* Sr2Cu4AgAs3 (#115): r²SCAN bulk resistivity times mean free path along the axis where the product is largest 77.6 ×10⁻¹⁶ Ω m²
* CuMnTe4 (#10): r2SCAN+SOC MAE per unit volume 3.20 MJ/m³, magnetocrystalline anisotropy energy 3.1 meV per magnetic atom, anisotropy field 28 T, magnetic hardness parameter √(K/(μ₀M_s²)) 7.04, theoretical limit of the magnetic energy product (BH)_max 16 kJ/m³, spin magnetisation 0.29 T